Calculated properties

trigonal CaMg2N2 in P-3m1; hybrid DFT (HSE06); highest principal lattice thermal conductivity at 300 K from the Peierls–Boltzmann equation with the HSE06 hybrid functional 16.61 W/m-K